Computed values

When cubic PtTiSi (space group F-43m) (at 6 gigapascals) is calculated with WC, the calculated minimum vertical band gap is 1.796 eV.

We ran LDA on monoclinic Sc7YSr4O16 (space group Pm) and found that its calculated minimum vertical band gap is 3.333 eV.

When cubic Na2CsAs (space group Fm-3m) is calculated with PBE0-1/3, the calculated minimum vertical band gap is 2.260 eV.

When orthorhombic Li3ClI2 (space group Imm2) is calculated with HSE06, the calculated minimum vertical band gap is 5.265 eV.

We ran vdW-DF3-opt1 on Rb4HCl2Br (space group P2/m) (-0.5% uniaxial strain along [100]) and found that its calculated minimum vertical band gap is 3.708 eV.

When orthorhombic ordered Ga0.75Al0.25Sb (space group Pmm2) is calculated with SCAN0, the calculated minimum vertical band gap is 1.569 eV.

When trigonal Zn2HgTe3 (space group P3m1) (shear strain of +3.6% between the [1-100] and [11-20] directions) is calculated with r2SCAN, the calculated minimum vertical band gap is 0.571 eV.

When tetragonal KSbTe2 (space group P4mm) is calculated with sX-LDA, the calculated minimum vertical band gap is 0.327 eV.